Computed values

P2Se6Si (R3, rhombohedral) by r2SCAN+rVV10 -> mean Bader basin volume (Si) 9.4 Å³, mean Bader basin volume (P) 15.3 Å³, mean Bader basin volume (Se) 29.8 Å³
EuCOB (Ca4EuO(BO3)3) (Cm, monoclinic) by r2SCAN -> mean Bader basin volume (Ca) 11.8 Å³, mean Bader basin volume (Eu) 15.4 Å³, mean Bader basin volume (B) 1.6 Å³, mean Bader basin volume (O) 15.8 Å³